Simulation summary

Calculations on the gas-phase dissociative ionization e⁻ + BuPO3H2 → CH2CH2P(O)(OH)2⁺ (rearranged) + C2H5 + 2 e⁻ (parent molecule: butylphosphonic acid) with ωB97M-V//ωB97X-D3(BJ) (remark: not checked against measurements) yield a thermodynamic threshold energy at 0 K of 11.26 eV.
With r²SCAN+rVV10, we obtain for single Sr atom on a pristine 2D InSe sheet, one monolayer thick and freestanding (where it lands) (remark: the spin state depends on the k-mesh) a Hirshfeld moment on Sr of 0.00 μ_B and a M_tot of 0 μ_B.